Simulation summary

Task: estimate the r2SCAN+SOC result for the (101) surface of TaRu3Ge2 (P4/mmm) (11.4 Å film).
Answer: surface energy 1.9 J/m2